Calculated properties

crystal	symmetry	case	method	net spin moment [μB per atom]
CsK2MnSe4	I-42m	spins up-up-down	MS1	0.08